Calculated properties

CdZrCu₄ in F4̄3m / r²SCAN+rVV10 / density of states within about 0.2 eV of the Fermi level: 0.197 states/eV per atom